Simulation summary

At the r²SCAN with HSE06 band edges level, a Mg_La center in lanthanum hafnate pyrochlore shows a number of singly occupied orbitals in the +1 charge state of 0.00, a number of singly occupied orbitals in the 0 charge state of 1 and a number of singly occupied orbitals in the -1 charge state of 0.00. At the r²SCAN level, a (1 1 0)-oriented Nb5Mn3 surface (P4/mmm, no. 123) (outermost layer Nb5Mn3, subsurface Nb5Mn3) shows an electron work function of 4.32 eV.